Calculated properties

surface reaction SiClI3(ads) → SiI3(ads) + Cl(ads) on C49-TiSi2(021) with Si termination (lattice parameters a < c < b) by r2SCAN+rVV10//rev-vdW-DF2 (remark: not checked against measurements; the surface itself rearranges; an adsorbate has partly split) -> Δ_rE for separately adsorbed species -1.69 eV